First-principles data

silicon carbide (SiC) (P6₃mc, #186), substitutional Al on the Si site at the C core of the basal 90° Shockley partial dislocation, 4H polytype, Burgers vector 1/3⟨1-100⟩, line along ⟨11-20⟩, glide plane (0001), core structure: glide set, with the single-period reconstruction, one defect per 12.3 Å of line
functional: r2SCAN meta-GGA
distance between Al and its closest neighboring atom at the core, charge -1: 1.98 Å
Löwdin Q(Al), core site, charge state -1: 0.82 e
distance r from the core center, most stable site, charge state -1: 3.1 Å
excess Voronoi volume of its most stable site in the clean dislocation core, for charge state -1: 6.3 %